Task: estimate the RPBE result for adsorbed H<sub>2</sub>S on bare Mo(110) (coverage 0.89 per nm², intact) (remark: at best metastable, as a reacted form is lower in r2SCAN+rVV10).
Answer: shortest bond from adsorbate S to surface Mo 2.48 angstrom

Task: estimate the r2SCAN+rVV10 result for adsorbed H<sub>2</sub>S on a bare β-Mo<sub>2</sub>N (001) surface (coverage 0.69 per nm², intact) (remark: the surface is metastable, as it has a lower form; at best metastable, as a reacted form is lower in r2SCAN+rVV10; a bond of the surface opens).
Answer: shortest bond from adsorbate S to surface Mo 2.49 angstrom and largest change in S–H bond distance upon adsorption 0.023 angstrom

Task: estimate the r2SCAN+rVV10 result for EtSH adsorbed on a free monolayer of MoS2, with one top S in 16 missing (coverage 0.72 per nm², intact).
Answer: shortest bond from adsorbate S to surface Mo 2.46 angstrom, largest change in S–C bond distance upon adsorption 0.068 angstrom and largest change in S–H bond distance upon adsorption 0.062 angstrom